DFT results

hexagonal pentatitanium trisilicide [P63/mcm], chlorine interstitial migration, at the highest saddle for diffusion along [001], Cl next to 3 Ti by r²SCAN → shortest Cl-Ti interatomic distance 2.23 Å, Cl offset from the nearest ideal Ti position 1.86 Å, site-to-site distance d for the Cl jump 2.56 Å
tetragonal dititanium nitride [P42/mnm], chlorine interstitial migration, at rest Cl takes a site of N and pushes that atom out, at the highest saddle for diffusion in three dimensions, Cl next to 6 Ti, host N displaced off the lattice sites by r²SCAN → shortest Cl-Ti interatomic distance 2.23 Å, distance from Cl to the nearest ideal N lattice site (vacant) 0.03 Å